Simulation summary

formula, functional, remark, EF − Ev at the interface [eV]
P6_3/mmc Ti3SiC2(0001)/R-3m Bi2Se3(0001) interface, r2SCAN+rVV10 with HSE06 band edges, this method failed a lab check: a barrier's change between two metals on one substrate, 0.84